Task: estimate the r2SCAN result for TaCoOs in #194.
Answer: magnetic moment per atom 0.00 μB/atom